DFT results

According to DFT (PBE), Al4CuRu (I422, #97) (remark: doubtful: it includes the strain energy of another functional's geometry) has a ΔEf of -0.3 eV/atom.
At the DFT (PBEsol) level, Al2InO6Sc (R3, #146) shows a ΔEf of -2.9 eV/atom.
According to PBE+D3(BJ), ordered Ga0.6Al0.4As0.6P0.4 (Cm, #8) has a ΔEf of -0.4 eV/atom.
At the TPSS level, Mg2Ga3AlO8 (Cm) (remark: doubtful: it includes the strain energy of another functional's geometry) shows a ΔEf of -2.4 eV/atom.
At the PBE+D3(BJ) level, a freestanding sheet of 4H-tin disulfide (thickness 1 layer) shows a ΔEf of -0.5 eV/atom.
According to MACE-MPA-0 (machine-learned potential), ordered Cd0.5Zn0.5O (Pm, #6) has a ΔEf of -1.2 eV/atom.
At the DFT (PBE) level, P2S6Zr (P42/m, #84) shows a ΔEf of -0.7 eV/atom.
At the PET-OMat-S+D3(BJ) (machine-learned potential) level, ordered In0.75Ga0.25Se0.5S0.5 (Pm, #6) shows a ΔEf of -0.6 eV/atom.
According to r2SCAN meta-GGA, Pd4Ni2Ge3 (Amm2) has a ΔEf of -0.4 eV/atom.
At the rev-vdW-DF2 level, NiSb2Te4 (R-3m) shows a ΔEf of -0.1 eV/atom.
At the revPBE+D3(BJ) level, MgCd2Zn3O6 (Cm) (remark: doubtful: it includes the strain energy of another functional's geometry) shows a ΔEf of -1.4 eV/atom.
At the SevenNet-l3i5 (machine-learned potential) level, ordered SnSi1.5Ge1.5C (R3m, #160) (remark: doubtful: it relaxed to a cell whose proportions differ from the given one's by over 8%) shows a ΔEf of 0.4 eV/atom.
According to PBE+D3(BJ), Mg2Zn2SeTe3 (Pm) has a ΔEf of -0.6 eV/atom.
According to DFT (PBE), Pt2Mo-type Ni2V (remark: doubtful: it includes the strain energy of another functional's geometry) has a ΔEf of -0.2 eV/atom.
In the lab, IrSi (Pnma) shows a formation enthalpy of -128 kJ/mol (298 K). According to DFT-LDA, IrSi (iridium monosilicide) (P213, #198) (remark: doubtful: it includes the strain energy of another functional's geometry) has a ΔEf of -0.7 eV/atom.
At the r2SCAN meta-GGA level, a freestanding sheet of PtS2SeTeTi (remark: doubtful: it includes the strain energy of another functional's geometry) shows a ΔEf of -0.8 eV/atom.
Experimentally, CdSiO3 (phase not stated) has a formation enthalpy of -284.5 kcal/mol (298 K). At the DFT (PBEsol) level, CdSiO3 (cadmium metasilicate) (Cm, #8) shows a ΔEf of -1.9 eV/atom.
At the SevenNet-0 (machine-learned potential) level, W2MoCrC4 (Pmm2) shows a ΔEf of 0.0 eV/atom.
According to RPBE, N3Ti2Zr (I4/mmm, #139) (remark: doubtful: it includes the strain energy of another functional's geometry) has a ΔEf of -1.5 eV/atom.
According to SevenNet-l3i5 (machine-learned potential), Ga2NP (R3m, #160) has a ΔEf of -0.2 eV/atom.
At the MACE-MPA-0 (machine-learned potential) level, AlCo8Nb3 (C2/m, #12) shows a ΔEf of -0.2 eV/atom.
According to MACE-MPA-0 (machine-learned potential), ordered Si0.5Ge1.5As2O (P1, #1) has a ΔEf of -0.5 eV/atom.
According to PET-OMAD-S+D3(BJ) (machine-learned potential), ordered CuBr0.75Cl0.25 (P-43m, #215) has a ΔEf of -0.3 eV/atom.
According to PET-OMat-S (machine-learned potential), Ag5NiSn2 (Pmm2, #25) has a ΔEf of 0.0 eV/atom.
At the PBE+D3(BJ) level, a freestanding sheet of SnTe4Zr (P2/m, #10) (thickness 1 layer) shows a ΔEf of -0.3 eV/atom.
According to r2SCAN meta-GGA, Nb2WVO8 (P2/m) (remark: doubtful: it includes the strain energy of another functional's geometry) has a ΔEf of -2.5 eV/atom.
At the DFT-LDA level, Cu3TaSeS3 (R3m) (remark: doubtful: it includes the strain energy of another functional's geometry) shows a ΔEf of -0.6 eV/atom.
According to PBEsol+D3, ordered In0.5Ga0.5Sb (P3m1, #156) has a ΔEf of -0.1 eV/atom.
At the MACE-MPA-0 (machine-learned potential) level, CNNb2 (R-3m, #166) shows a ΔEf of -0.8 eV/atom.
According to SevenNet-l3i5 (machine-learned potential), NiPdSi2 (Pmn21, #31) has a ΔEf of -0.5 eV/atom.
According to PET-OMat-S (machine-learned potential), HgZnS2 (P3m1) has a ΔEf of -0.4 eV/atom.
At the r2SCAN meta-GGA level, Sn5Si3Ge2 (R3m) (remark: doubtful: it includes the strain energy of another functional's geometry) shows a ΔEf of 0.2 eV/atom.